First-principles data

With vdW-DF-cx, we obtain for Cu4O3 (I4_1/amd) (remark: in its own antiferromagnetic order) a net magnetic moment μ of 0.00 μB/atom.